Computed values

We ran PBE on TiSi5C6 [P31m] and found that its volume is 10.9 Å³ per atom.